First-principles data

r²SCAN+rVV10 gives a (10-3) slab of Se3 Zr1 in P21/m a surface energy of 0.30 J/m2.